DFT results

amorphous In-Ga-Zn oxide (In:Ga:Zn = 3:1:1), O atom (bonded to 3 In and 1 Zn; 2.85 Å from the defect) at an O vacancy (charge 0; the missing O was bonded to 3 In and 1 Ga; nearest metals Ga at 1.6 Å, In at 1.8 Å, In at 2.4 Å, In at 2.7 Å and In at 3.4 Å) | DFT-r2SCAN (remark: not checked against measurements; a learned potential made the glass; with the core hole its sign may differ) | O 1s XPS binding energy shift (initial-state approximation) referenced to the mean of all O sites in the defect-free film 0.26 eV | initial-state O 1s core-level shift (CLS) from the same atom's binding energy in the pristine structure 0.25 eV
gas-phase ion-pair formation e⁻ + Ga(EtCp)Me2 → Ga(EtCp)Me⁺ + CH3⁻ + e⁻ | B2GP-PLYP-D3(BJ)//ωB97X-D3(BJ) (remark: not checked against measurements) | Eth (thermochemical, 0 K) 8.34 eV
clean TiN(100), reaction [C4H9S]* + RuCp2 → C5H5* + [C4H9S]Ru(C5H5) (RuCp2 = bis(cyclopentadienyl)ruthenium) at a full inhibitor layer of butanethiol (bound by BuSH → C4H9S* + ½ H2; 5.6 per nm²), less one molecule per cell,, in-plane cell area 1.78 nm², pressure of the gas 10 Pa | transition-state theory on r2SCAN+rVV10 (remark: not checked against measurements; from a constrained structure, not a true saddle; the reference layer relaxed to a lower form; with estimated vibrations) | log10 of the frequency factor for reaction of the adsorbed molecule in s⁻¹ at 250 °C 12.8 | log10 of the first-order rate constant for reaction of the adsorbed species, in s⁻¹, at 250 °C -30.5
RuCp2 adsorbed on amorphous HfO2 with 6.7 OH per nm², coverage 0.84 × 10¹⁴ cm⁻², molecular state | r2SCAN+rVV10 (remark: one small patch, and a learned potential made the glass) | d_min(H_ads···Hf_surf), nonbonded 3.05 Å | largest adsorption-induced change in Ru-C bond length 0.018 Å
Si-substituted AlN in the rocksalt structure (cation-site occupancy: 12.5% Si, 4.17% compensating vacancies), fully relaxed Al40Si6N48 supercell, one special quasi-random structure | DFT-PBEsol (remark: not checked against measurements) | cell parameter a 4.024 Å
chlorine solute at the Σ11[1-10](332) symmetrical tilt grain boundary in face-centered cubic copper, X_Cu substitutional at the GB, distance to GB plane 1.1 Å, one X atom per 1.20 nm² | DFT-r2SCAN (remark: this method missed its lab check) | impurity segregation energy with respect to the substitutional position in bulk Cu (negative = attractive) -0.94 eV
the second transition state in the aqueous cleavage of the Ge-Si bond of GeH(OH)2-SiH3 (a cluster model of SiGe) by water, 3 further explicit waters, in pure water, direct path with no adduct; at this point: 2 H transfers | B3LYP-D4/C-PCM | Ge–Si_LG distance (LG: leaving group) 4.155 Å | magnitude of the imaginary wavenumber 785 cm^-1
transition state of the gas-phase reaction Hf(CH3O)3Cp + Si(NH2)4 → Hf(NHSi(NH2)3)(CH3O)2Cp + CH3OH, singlet path; second reactant: a molecular model of an amino group; surface modeled: silicon nitride | ωB97X-D3(BJ) (remark: another of the model's groups binds in the highest saddle, which may lie too low) | magnitude of the imaginary wavenumber 857 cm^-1 | additional inter-reactant Hf–N bond distance 2.40 Å | Mayer bond order for the additional inter-reactant Hf-N bond 0.42 | sum of Hirshfeld charges on the atoms of the first reactant -0.10 e
substitutional nitrogen impurity (N_O) in amorphous InGaZnO4, site-averaged | DFT-r2SCAN (remark: a learned potential made the glass; not checked against measurements, and a related check on crystals missed; a single hole may be bound too weakly) | (1+/0) level's depth below the conduction band minimum 0.96 eV | (0/1−) level's depth below the conduction band minimum 0.51 eV | (1+/0) level relative to the valence band maximum 0.41 eV | (0/1−) level relative to the valence band maximum 0.86 eV
restructured surface of fluorine-containing amorphous Al2O3 following uptake of 1.8 HF per nm², 1.11 nm² surface cell | HSE06//r2SCAN+rVV10 (remark: a rebuilt layer, which a real surface needn't reach; one patch of a glass that a learned potential made) | E_vac(modified) − E_vac(unmodified), each relative to the potential deep in the slab -0.34 eV
Ne + Ru system (two neutral atoms in free space), lowest-energy state found, with respect to the isolated atoms | scalar-relativistic PBE0 (remark: not checked against measurements) | interatomic potential energy U(r) at r = 1.8 Å 2.696 eV | interatomic potential energy U(r) at r = 2 Å 1.276 eV | interatomic potential energy U(r) at r = 2.2 Å 0.643 eV | interatomic potential energy U(r) at r = 2.4 Å 0.339 eV | interatomic potential energy U(r) at r = 2.6 Å 0.183 eV | interatomic potential energy U(r) at r = 2.8 Å 0.098 eV
gas-phase dissociative ionization e⁻ + Si(nBu)Cl3 → SiCl3 + nBu⁺ (rearranged) + 2 e⁻ | PBE0-D3(BJ)//ωB97X-D3(BJ) (remark: not checked against measurements) | Eth (thermochemical, 0 K) 10.78 eV
OsSi (osmium monosilicide) [Pm-3m, No. 221] | PBEsol + Boltzmann transport with electron-phonon scattering (remark: the same calculation in r2SCAN missed its lab check) | ρph(295 K) 4.24 micro-ohm cm | electron mean free path λ at 295 K, from the ρλ product and the phonon-limited resistivity 36.7 nm
amorphous In-Zn oxide (In:Zn = 1:3), Zn atom (neighbours O at 1.93, 1.96, 2.16 and 2.30 Å; H at 1.63 Å; nearest metal Zn at 2.55 Å; 1.63 Å from the defect) at interstitial H (charge -1; as H on metal; nearest metals Zn at 1.6 Å, Zn at 1.8 Å, Zn at 1.8 Å, Zn at 2.5 Å and Zn at 3.3 Å) | DFT-r2SCAN (remark: such values missed their lab check; a learned potential made the glass; usually not the lowest form at this charge; the sign means little, as η is near 1) | ⁶⁷Zn quadrupole coupling C_Q (eQV_zz/h) 22.6 MHz | ηQ 0.98
clean Mo(110) vs. amorphous SiO2 with 4.1 OH/nm², initial uptake of MoCl5 after the inhibitor imidazole (100 Pa; a full layer wherever it stays), precursor pressure at the surface 10 Pa | transition-state theory on r2SCAN+rVV10 (no better than guessing on published processes) (remark: this method missed its lab check on sticking probabilities; first steps on ideal surfaces, not a film's selectivity; one patch of a glass that a learned potential made; the slab has a lower form; this approach missed its lab check on selectivity; uptake on Mo(110) may be too high; uptake on SiO2 may be too low) | log10 of the uptake selectivity for Mo(110) over SiO2 (ratio of rates) at 250 °C 1.0 | log10 of the uptake selectivity for Mo(110) over SiO2 (ratio of rates) at 400 °C 1.8 | log10 of the uptake selectivity for Mo(110) over SiO2 (ratio of rates) at 550 °C 2.2
an isolated pair of neutral Co and Xe atoms, lowest electronic state found, relative to the separate atoms | scalar-relativistic Hartree-Fock (remark: not checked against measurements) | interatomic potential energy U(r) at r = 2.2 Å 3.649 eV | interatomic potential energy U(r) at r = 2.4 Å 2.308 eV | interatomic potential energy U(r) at r = 2.6 Å 1.513 eV | interatomic potential energy U(r) at r = 2.8 Å 1.012 eV
the reaction Co(PF2)(PF3)2* → Co(PF3)2* + PF2* on Al/Co-terminated CoAl(110) | harmonic transition-state theory on RPBE//rev-vdW-DF2 (remark: the program warned about an electronic state; no saddle, as the path falls straight to the products) | log10 kf(200 °C) in s⁻¹ 10.2 | log10 kf(300 °C) in s⁻¹ 10.6 | log10 kf(400 °C) in s⁻¹ 10.9
Ir(111) surface with a 1/4 ML (2×2) oxygen overlayer in fcc hollow sites, Al atom (in AlCl2; bonded to 2 Cl, and to O and Ir of the surface) of reacted AlMeCl2 (split into AlCl2 (on Ir and O) and CH3 (on O)), surface coverage 0.98 nm⁻² | PBEsol ΔSCF on r2SCAN+rVV10 geometries (remark: its lab check passed, but had no case like this; its calibration, in a metal, may not carry over; other products may be lower) | Fermi-referenced Al 2p3/2 XPS binding energy calibrated to a single measured peak 73.19 eV
AlN(10-10), with one NH2 on each top Al and one H on each top N, band of the symmetric N-H stretch of weakly hydrogen-bonded NH2 bonded to Al and Hf (one mode per cell) at the reacting site after the step N-H* + Hf(NMe2)4 → N-Hf(NMe2)3* + HNMe2, 0.9 nm² cell | r2SCAN+rVV10 (remark: noisy force constants; the product may have lower forms) | band position (harmonic approximation) 3371 cm^-1 | harmonic frequency of the deuterated isotopologue (D replacing H) 2439 cm^-1
the reaction Al(N(CH3)2)2(MeCp)* → Al(N(CH3)2)2* + (MeCp)* on Al/Sc-terminated Al3Sc(111) | rev-vdW-DF2 (remark: this method missed its lab check) | activation barrier relative to the adsorbed reactant 0.34 eV | transition-state energy relative to the gas-phase reactant -1.85 eV
the gas-phase ligand exchange SiCl4 + SiH2Cl2 → SiHCl3 + SiHCl3 | ωB97X-D3(BJ) | Si–Cl interatomic distance for the bond that reacts in the first reactant 2.02 Å | Mayer bond order (MBO) of the reactive Si–Cl bond in the first reactant 1.25 | Si Hirshfeld charge (first reactant) 0.34 e | d(Si–H) of the reacting bond in the second reactant 1.47 Å | MBO(Si–H) for the reacting bond in the second reactant 0.94 | q(Si) (Hirshfeld, second reactant) 0.35 e
Cl-terminated Si(001)-(2×1) under −3.0% biaxial strain, reaction H(g) + Cl* → HCl(g) (abstraction by a radical) at a surface Si atom, 2.22 nm² surface cell | HSE06-D3(BJ)//r2SCAN+rVV10 (remark: r2SCAN+rVV10 missed its lab check on barriers) | activation energy with respect to the adsorbed reactant 0.37 eV | apparent activation energy (TS relative to the separated reactants) 0.35 eV | reverse barrier height with respect to the products in their adsorbed state 0.92 eV | energetic span of the reaction path, desorption included (largest rise from any state to a later one) 0.37 eV
gas-phase dissociative electron attachment e⁻ + MoCl5(SMe) → MoCl4(SMe)⁻ + Cl | ωB97M-V//ωB97X-D3(BJ) (remark: not checked against measurements; far from the other functionals; spin-contaminated) | Eth (thermochemical, 0 K) -2.88 eV
OH- and NH-terminated β-Si3N4(0001) (6.0 OH/nm², 6.0 NH/nm²), MoF6 adsorbed, 1.50 nm² supercell | r2SCAN+rVV10 (remark: not checked against measurements; includes a surface proton's move; the slab has a lower form) | adsorption energy for molecular (undissociated) adsorption, negative if favourable -0.77 eV